Calculated properties

* InB₂N₂P (P3m1, trigonal): r2SCAN+rVV10 density of states within about 0.2 eV of the Fermi energy 0.121 states/eV per atom